DFT results

Formula	System	Method	Remark	Barrier to permeation (highest point of the easiest path through the glass, relative to the free gas, median over 5 cells) [eV]	Barrier to diffusion (highest point of the easiest path through the glass, relative to the lowest site, median over 5 cells) [eV]
bond-switching model of amorphous SiO2 at normal density	one NH3 molecule	r2SCAN on r2SCAN+rVV10 geometries	not checked against measurements; the glass is a bond-switching model; in some cells a lower path may be missing	0.62	1.10